DFT results

DFT-PBE run on MnVB8 (P2/m, No. 10) finished: mean distance from the V site to its 12 nearest neighbours = 2.190 Å